{"compound": "TaRu3B", "space_group": "No. 221", "method": "isotropic Eliashberg theory in PBEsol", "superconducting temperature by isotropic Eliashberg theory [K]": 0.0}
{"compound": "Ac2PI", "space_group": "No. 166", "method": "isotropic Eliashberg theory in PBEsol", "superconducting temperature by isotropic Eliashberg theory [K]": 0.0}
{"compound": "LaY", "space_group": "No. 194", "experimental value": "LaY (phase not stated): superconducting temperature 1.7 K", "method": "isotropic Eliashberg theory in PBEsol", "superconducting temperature by isotropic Eliashberg theory [K]": 4.1}
{"compound": "ScCu2Tl", "space_group": "Fm-3m", "method": "isotropic Eliashberg theory in r2SCAN", "superconducting temperature by isotropic Eliashberg theory [K]": 0.0}